Simulation summary

| crystal | space group | functional | result |
|---|---|---|---|
| Co3 N1 Pt1 | Pm-3m, #221 | hybrid DFT (HSE06) | calculated bandgap energy 0.0 eV |
| Ca1 Ge2 Y2 | P4/mbm, #127 | DFT (r2SCAN) | average volume per atom 25 Å^3/atom |
| Sr2YGeS5 | Cmc21 | DFT (r2SCAN) | ωp 2.40 eV; √⟨v_F²⟩ 11.9 ×10⁵ m/s; ρ·λ 102 ×10⁻¹⁶ Ω m²; smallest principal plasma frequency 0.08 eV; max. plasma freq. 4.15 eV; best-axis ρλ 33.9 ×10⁻¹⁶ Ω m² |
| Ac2 K3 Pu1 S6 | C2/m, #12 | r2SCAN+rVV10 | occupation n_5f per Pu atom 5.3; band center ε_5f − E_VBM of occupied Pu states -0.53 eV; occupation n_3p per S atom 4.8; band center ε_3p − E_VBM of occupied S states -2.38 eV |